Calculated properties

We ran PET-OMAD-S (machine-learned potential) on Zn4S2TeSe [I-42m] and found that its bulk modulus is 64 GPa.
When HfSTe [P3m1] is calculated with PBE+D3(BJ), the volume is 25.1 Å³/atom.
When LaYCF [P3m1] (3 + 3 superlattice) is calculated with WC, the calculated band gap is 0.00 eV.
When monoclinic B4 Co1 Fe2 Mn1 [Pm] (2 + 2 superlattice) is calculated with PET-OMat-S (machine-learned potential), the formation energy is -0.40 eV/atom.